Simulation summary

Task: estimate the B3LYP-D4/C-PCM result for the WO<sub>3</sub> model cluster WO<sub>2</sub>(OH)-OWO<sub>2</sub>OH at the second transition state of its tungsten–oxygen bond scission by H<sub>3</sub>PO<sub>4</sub> in aqueous medium (6 further explicit waters, etchant at 1 mol/L, a path on which the metal first binds the new group; at this point: W-O breaks) (remark: the vibrations don't confirm a saddle).
Answer: internuclear distance of the scissile W–O bond to the leaving group 3.023 Å and imaginary-mode frequency ν<sub>i</sub> (magnitude) 13 cm-1

Q: What does B3LYP-D4/C-PCM give for the WO<sub>3</sub> model cluster WO<sub>2</sub>(OH)-OWO<sub>2</sub>OH at the first transition state of its tungsten–oxygen bond cleavage by HBr in aqueous medium (3 further explicit waters, etchant at 1 mol/L, its parts already together, a path on which the metal first binds the new group; at this point: W-Br forms)?
A: The internuclear distance of the scissile W–O bond to the leaving group is 1.837 Å, the length of the forming W–Br bond is 3.449 Å and the angle θ between the incipient bond and the bond to the leaving group (LG) is 75 deg.